Computed values

| Crystal | System | Functional | Remark | Result |
|---|---|---|---|---|
| bare W(100) surface | one impact of a neutral 15 eV He atom, incidence along the surface normal, impact parameter 0.55 Å with respect to first-layer W and 1.49 Å with respect to W at 1.5 Å depth, surface temperature 0 K, depth counted downward from the top host atom | r2SCAN molecular dynamics | one trajectory, not a mean | kinetic energy of the target slab 14.3 fs into the simulation 0.78 eV; kinetic energy of the target slab 17 fs into the simulation 0.80 eV; kinetic energy of the target slab 22 fs into the simulation 0.79 eV; kinetic energy of the target slab 27 fs into the simulation 0.74 eV; kinetic energy of the target slab 29.5 fs into the simulation 0.71 eV; kinetic energy of the target slab 34.5 fs into the simulation 0.64 eV |
| bare Pt(111) surface | one impact of a neutral 14.3 eV Xe atom, incidence angle 45° from the surface normal, impact parameters 1.34 and 1.03 Å to two top-layer Pt atoms, slab at 0 K, depth measured from the topmost host atom, positive inward | r2SCAN molecular dynamics | one trajectory, not a mean | kinetic energy of the target slab 1.3 fs into the simulation 0.00 eV; kinetic energy of the target slab 16.5 fs into the simulation 0.00 eV; kinetic energy of the target slab 30.6 fs into the simulation 0.00 eV; kinetic energy of the target slab 44.7 fs into the simulation 0.00 eV; kinetic energy of the target slab 59 fs into the simulation 0.01 eV; kinetic energy of the target slab 73.6 fs into the simulation 0.05 eV |
| (2×1)-reconstructed silicon (100) surface with one bromine atom bonded to each dimer atom | one impact of a neutral 5 eV H atom, incident along the normal, aimed at a point 0.1 Å from the highest Si atom, on a line that passes 0.77 Å from Br 2.1 Å above the top and 0.10 Å from Si at the top, slab at 0 K, depths below the host's highest atom, negative above it | r2SCAN molecular dynamics | the total energy wasn't well conserved; one trajectory, not a mean | kinetic energy of the target slab 143.3 fs into the simulation 1.16 eV |
| clean monoclinic HfO₂(1̄11) surface | one impact of a neutral 25 eV Ar atom, incident along the normal, aimed at a point 0.1 Å from the highest Hf atom, on a line that passes 1.69 Å from O at the top and 0.10 Å from Hf 0.9 Å below the top, slab at 0 K, depths below the host's highest atom, negative above it | r2SCAN molecular dynamics | one trajectory, not a mean | kinetic energy of the target slab 39.4 fs into the simulation 11.67 eV; kinetic energy of the target slab 48.5 fs into the simulation 10.33 eV; kinetic energy of the target slab 57.3 fs into the simulation 8.68 eV; kinetic energy of the target slab 66.1 fs into the simulation 8.10 eV; kinetic energy of the target slab 108 fs into the simulation 4.20 eV; kinetic energy of the target slab 150 fs into the simulation 4.30 eV |
| free sheet of graphene | one impact of a neutral 25 eV Ar atom, normally incident, aimed 1.10 Å from one top-layer C atom and 1.11 Å from another, substrate temperature 0 K, depths relative to the highest substrate atom, negative above it | r2SCAN molecular dynamics | one trajectory, not a mean | kinetic energy of the target slab 72.3 fs into the simulation 13.33 eV; kinetic energy of the target slab 95.7 fs into the simulation 10.87 eV; kinetic energy of the target slab 137.3 fs into the simulation 13.48 eV |